{"compound": "LiCu2TaSe3S", "space_group": "Cm", "method": "PBEsol", "mean atomic volume [Å^3/atom]": 24}
{"compound": "Sc₂InGaN₄", "space_group": "No. 47", "system": "carbon dopant on a nitrogen site (C_N) (next to 2 Ga and 4 Sc), 1/16 substitution", "method": "LDA", "calculated occupied-unoccupied gap [eV]": 0.000}
{"compound": "KIn2ClBr2", "space_group": "I4/mmm", "system": "neutral Br vacancy, 30-atom cell, from the pure elements", "method": "vdW-DF3-opt2", "remark": "doubtful: it includes the strain energy of another functional's geometry", "formation energy [eV]": 3.2}
{"compound": "UAuSn", "space_group": "No. 194", "system": "(112̄0) face, d_slab = 10.0 Å", "method": "LDA", "density of states within about 0.2 eV of the Fermi energy [states/eV per atom]": 1.700, "spin polarisation in the vicinity of the Fermi level [%]": 55.42, "largest atomic spin magnetic moment [μ_B]": 2.400}
{"compound": "MgHg₄Te₅", "space_group": "No. 160", "method": "HSE06", "calculated widest band gap in the vicinity of the Fermi level [eV]": 0.277, "calculated occupied-unoccupied gap [eV]": 0.277}
{"compound": "La₃N₂S", "space_group": "No. 164", "system": "(112̄0) face, d_slab = 5.7 Å", "method": "r2SCAN", "mean NN distance [Å]": 2.408, "geometric slab thickness excluding atomic radii [Å]": 4.333, "minimum interatomic distance [Å]": 2.166}
{"compound": "VAu₃", "space_group": "No. 139", "system": "neutral vacant vanadium site (Va_V), Au-rich environment, 32 atoms per supercell", "method": "r2SCAN", "formation energy [eV]": 0.5}
{"compound": "Ir3Rh", "space_group": "I4/mmm", "system": "(100) surface, 9.5 Å film", "method": "r2SCAN", "calculated energy band gap [eV]": 0.0}